| formula | symmetry | case | theory | bond length C-Si (at the defect) [Å] |
|---|---|---|---|---|
| α-quartz SiO2 | P3221 | C on O's site next to Ga on Si's site, charge -1, C1 symmetry | PBEsol at r2SCAN's lattice | 1.783 |